freestanding (100)-oriented HfO2 thin film 6 cation layers thick, cut from the ferroelectric orthorhombic Pca2_1 phase, 1 Ca_Hf (2nd cation layer) + 1 V_O per 1×2 cell, cell area 51 Å², clean slab, polar axis ∥ [001] by LDA on r2SCAN+rVV10 geometries (remark: not checked against measurements; includes a move of the O vacancy to the surface) -> solution energy (taking up rock-salt CaO and giving off monoclinic HfO2) 0.288 eV per Ca, change on doping in the vacuum-level step (face near the dopants minus far face) -0.17 eV
a free-standing (101) film of 6 cation layers cut from tetragonal (P42/nmc) ZrO2, indexed on a 3.6 × 3.6 × 5.2 Å cell, bare, doped with 1 Ca for Zr and 1 O vacancy per 45 Å² cell, dopants in the middle layers by one-shot HSE06 on r2SCAN+rVV10 orbitals and geometries (remark: not checked against measurements; the doped film is only metastable; includes a rearrangement of a face) -> solution energy (taking up rock-salt CaO and giving off monoclinic ZrO2) -0.043 eV per Ca